| compound | space group | case | theory | result |
|---|---|---|---|---|
| MgHfTi2O7 | C2 | Cl substituting for O (site 1 of 4), 1 in 21 | PBEsol+DMFT | largest persistent d-electron local moment in the paramagnet 0.926 μB; maximum short-time (τ = 0) d-shell moment 1.392 μB |
| HfCrRuAl(110) surface | F$\bar{4}$3m, No. 216 | 11.0 Å film | PBEsol+DMFT | largest persistent d-electron local moment in the paramagnet 3.715 μB; maximum short-time (τ = 0) d-shell moment 3.908 μB |
| YCoAl2 | Cmcm | (001) surface, 3.5 Å film | PBEsol+DMFT | largest persistent d-electron local moment in the paramagnet 0.175 μB; maximum short-time (τ = 0) d-shell moment 1.399 μB; mass enhancement m*/m 1.129 |
| FePtCu$_2$ | P4mm, No. 99 | - | PBEsol+DMFT | largest persistent d-electron local moment in the paramagnet 2.414 μB; maximum short-time (τ = 0) d-shell moment 2.676 μB |
| Cu5As2O10 | P-1 | neutral Cu vacancy (site 3 of 3), 34-atom cell | PBEsol+DMFT | largest persistent d-electron local moment in the paramagnet 0.970 μB; maximum short-time (τ = 0) d-shell moment 1.000 μB |
| MoTlOCl$_4$ | C2, No. 5 | two-dimensional structure, 1 layer | PBEsol+DMFT | largest persistent d-electron local moment in the paramagnet 0.895 μB; maximum short-time (τ = 0) d-shell moment 1.715 μB |
| Zn$_2$CrAl$_3$O$_8$ | R$\bar{3}$m, No. 166 | $\mathrm{Pb_{Cr}}$, 1 in 4 | PBEsol+DMFT | largest persistent d-electron local moment in the paramagnet 2.946 μB; maximum short-time (τ = 0) d-shell moment 3.082 μB |
| Mo$_2$CoAl$_9$ | P1, No. 1 | neutral $\mathrm{Al_{Mo}}$ (next to 9 Al and 3 Co), 36-atom cell | PBEsol+DMFT | largest persistent d-electron local moment in the paramagnet 0.308 μB; maximum short-time (τ = 0) d-shell moment 1.758 μB |
| Ru$_6$Ge$_2$Si | P$\bar{6}$2m, No. 189 | - | PBEsol+DMFT | largest persistent d-electron local moment in the paramagnet 0.212 μB; maximum short-time (τ = 0) d-shell moment 1.552 μB; mass enhancement m*/m 1.249 |
| FeCo$_6$Ga$_5$(010) surface | Cmmm, No. 65 | 12.1 Å film | PBEsol+DMFT | largest persistent d-electron local moment in the paramagnet 2.456 μB; maximum short-time (τ = 0) d-shell moment 2.698 μB |
| Hf$_2$MoGa$_5$ | I4/mmm, No. 139 | neutral $\mathrm{V_{Ga}}$ (next to 6 Ga, 4 Hf and 2 Mo), 32-atom cell | PBEsol+DMFT | largest persistent d-electron local moment in the paramagnet 0.160 μB; maximum short-time (τ = 0) d-shell moment 1.741 μB |
| C54 RuAl$_2$ | - | $\mathrm{P_{Ru}}$, 1 in 8 | PBEsol+DMFT | largest persistent d-electron local moment in the paramagnet 0.000 μB; maximum short-time (τ = 0) d-shell moment 1.405 μB |
| Ta$_2$Co$_6$B | Fm$\bar{3}$m, No. 225 | - | PBEsol+DMFT | largest persistent d-electron local moment in the paramagnet 0.166 μB; maximum short-time (τ = 0) d-shell moment 1.423 μB |
| CsCl-type TiRu | - | - | PBEsol+DMFT | largest persistent d-electron local moment in the paramagnet 0.034 μB; maximum short-time (τ = 0) d-shell moment 1.556 μB |
| Mo$_2$GaC MAX phase | P6$_3$/mmc, No. 194 | $\mathrm{Cl_{C}}$, 1 in 8 | PBEsol+DMFT | largest persistent d-electron local moment in the paramagnet 0.127 μB; maximum short-time (τ = 0) d-shell moment 1.756 μB |
| Co6BSnPb | F-43m | - | PBEsol+DMFT | largest persistent d-electron local moment in the paramagnet 0.507 μB; maximum short-time (τ = 0) d-shell moment 1.495 μB; mass enhancement m*/m 1.933 |